Simulation summary

| crystal | case | method | remark | switching barrier [meV per formula unit] |
|---|---|---|---|---|
| polar orthorhombic HfO$_2$ (space group 29) with cation-site Nd at 6.25% and compensating O vacancies on 1.56% of the O sublattice | (111) epitaxial film, biaxial strain of +2%, alloy modelled by one Hf$_{30}$Nd$_2$O$_{63}$ SQS, spatially uniform switching where the spacer layers turn polar and the polar layers turn into spacers | r²SCAN | not checked against measurements; another path to the same state is lower | 43.3 |